## Mn2Se3 (No. 166)
HSE06 results
calculated spin-resolved band gap (one channel): 2.12 eV

## ZnIn3 (No. 166)
r²SCAN results
CIELAB lightness: 93
colour parameter a*: -2
b*: -1
C* (CIELAB color): 2

## RuIr3Cu2B3 (No. 38), Ir-193 Mossbauer data
r²SCAN results
average Mössbauer isomer shift (IS) referenced to iridium metal: -0.36 mm/s

## BiCuSe2 (No. 62)
r2SCAN+rVV10 results
elastic modulus c11: 83.6 GPa
elastic modulus c12: 28.2 GPa
elastic modulus c13: 35.7 GPa
elastic modulus c22: 90.4 GPa
elastic modulus c23: 45.4 GPa
elastic modulus c33: 70.4 GPa